First-principles data

tetragonal AgIr5 (P4/mmm, tetragonal) by DFT-PBEsol -> minimum optical phonon frequency ω_min at the Γ point (imaginary modes negative) 67.84 cm^-1
tetragonal NiCo6Ru (P4/mmm, tetragonal) by SevenNet-0 (machine-learned potential) -> minimum optical phonon frequency ω_min at the Γ point (imaginary modes negative) 99.41 cm^-1
MgAu2F8 (I422) by PET-MAD-S 1.6 (machine-learned potential) -> minimum optical phonon frequency ω_min at the Γ point (imaginary modes negative) 57.25 cm^-1
hexagonal Au3CuNi8 (P-6m2, hexagonal) by PET-OMat-S (machine-learned potential) -> minimum optical phonon frequency ω_min at the Γ point (imaginary modes negative) -76.80 cm^-1
LaScO3 (P3m1) by SevenNet-0 (machine-learned potential) -> minimum optical phonon frequency ω_min at the Γ point (imaginary modes negative) 118.0 cm^-1
trigonal NbTaSc (P3m1, trigonal) by MACE-MPA-0 (machine-learned potential) -> minimum optical phonon frequency ω_min at the Γ point (imaginary modes negative) 83.81 cm^-1
ScMn2 (Fd-3m) by DFT-PBEsol -> minimum optical phonon frequency ω_min at the Γ point (imaginary modes negative) 143.4 cm^-1
NaAlSSe (R3m) by SevenNet-0 (machine-learned potential) -> minimum optical phonon frequency ω_min at the Γ point (imaginary modes negative) 117.5 cm^-1